rhodonite (MnSiO3) in P-1 | r²SCAN+U (remark: the magnetic order is undecided) | largest atomic moment: 4.26 μB | magnetisation: 0.20 T | lead of parallel spins over the best other order: -6 meV per magnetic atom
tetragonal ordered ZnTe0.5S0.5 in I-42d, #122, temperature: 600, bands: hse06, carriers: electrons, doping: 19 | strained cells' stresses (r²SCAN+rVV10) | longitudinal modulus, as AMSET was given it: 105 GPa
orthorhombic KGe3As3 in Pnma, #62, temperature: 30 | r²SCAN+rVV10 | lattice thermal conductivity in its best direction at 30 K by the Boltzmann equation in r2SCAN: 92.89 W/(m K) | mean lattice thermal conductivity with one isotope of each element at 30 K by the Boltzmann equation in r2SCAN: 51.62 W/(m K) | share of the heat-carrying phonons' scattering that is by four-phonon collisions at 30 K by the Boltzmann equation in r2SCAN: 0.4 % | free path beyond which half of the heat is carried at 30 K by the Boltzmann equation in r2SCAN: 1248.1 nm | lattice thermal conductivity along a at 30 K by the Boltzmann equation in r2SCAN: 24.93 W/(m K) | lattice thermal conductivity along b at 30 K by the Boltzmann equation in r2SCAN: 92.89 W/(m K)
tetragonal GdV2O4 in I41/amd, #141 | DFT (r2SCAN) | free path beyond which half of the heat is carried at 300 K by the Boltzmann equation in r2SCAN: 31.6 nm | share of the heat-carrying phonons' scattering that is by four-phonon collisions at 300 K by the Boltzmann equation in r2SCAN: 8.2 % | rise in the lattice thermal conductivity in r2SCAN at 300 K with one isotope of each element: 0.64 %
trigonal Mn2Ga3 in P-3m1, #164 | DFT (r2SCAN) | volume: 16.0 Å³ per atom
tetragonal Ag2ZnSiTe4 in I-4, #82 | DFT (r2SCAN) | electronic permittivity by r2SCAN: 9.22
zircon-type CaCrO4, start: HSE06 | G0W0@HSE06 | least direct gap by G0W0 from HSE06 with spin-orbit coupling: 5.22 eV | excess of the least direct gap over the band gap by G0W0 from HSE06 with spin-orbit coupling: 0.00 eV
Fe14CoAl in Cmmm, (001) surface | DFT (r2SCAN) | surface energy: 2.43 J/m²
tetragonal ordered Cd0.8Zn0.2O(210) slab in I-4, #82 | DFT (r2SCAN) | surface energy: 0.94 J/m²
ilmenite-type MnGeO3 | Boltzmann equation in r²SCAN+U (remark: without scattering by spins) | ratio of the lattice thermal conductivity in r2SCAN+U at 300 K in the best direction to that in the worst: 1.46 | lattice thermal conductivity in r2SCAN+U at 300 K in the worst direction: 8.15 W/(m K) | mean lattice thermal conductivity at 300 K by the Boltzmann equation in r2SCAN+U: 10.63 W/(m K)
Ba5Bi3 in P63/mcm, (11-20) surface | r²SCAN+rVV10 | surface energy: 0.62 J/m²
rhombohedral ordered AlAs0.5P0.5 in R3m, #160 | strained cells' levels (r²SCAN, without spin-orbit coupling) | electrons' deformation potential: 3.0 eV